First-principles data

According to HSE06 on r2SCAN geometries, an O atom (bonded to 2 In and 2 Zn; 3.12 Å from the defect) at interstitial H (charge +1; as a hydroxyl; nearest metals Ga at 2.3 Å, Zn at 2.4 Å, Zn at 2.6 Å, In at 2.8 Å and In at 2.8 Å) in amorphous InGaZnO4 (remark: such values missed their lab check; a learned potential made the glass; includes a lasting rearrangement of the glass; the sign means little, as η is near 1) has a quadrupole coupling C_Q of ¹⁷O of 3.39 MHz.